Calculated properties

We ran r2SCAN+rVV10 on the reaction Si-H* + Mo(NtBu)2(NMe2)2 → Si-Mo(NtBu)2(NMe2)* + HNMe2 (ligand exchange on a hydrogen-ended surface) on dimerized Si(100)-(2×1), θ(H) = 1 ML, one H on every dimer atom (1.18 nm² cell) and found that its ZPE(adsorbed state before reaction) − ZPE(separated reactants) is 0.01 eV and its ZPE(separated products) − ZPE(separated reactants) is 0.09 eV.

When the etch step (*O)3SiF + H(g) → (*O)2SiHF + *O• (H• breaking the Si-O back bond, from the Si side) on α-cristobalite SiO2(101) with 4.9 F per nm² (1.63 nm² cell) is calculated with r2SCAN+rVV10, the ΔE_ZPE of adsorption into the pre-reaction state is 0.03 eV and the ΔZPE of reaction, from isolated reactants to product is 0.17 eV.